Simulation summary

CrTi<sub>2</sub> in I4/mmm, no. 139
functional: LDA (VWN)
density of states within about 0.2 eV of the Fermi level: 1.776 states/eV per atom
mean Fermi velocity: 2.357 10⁵ m/s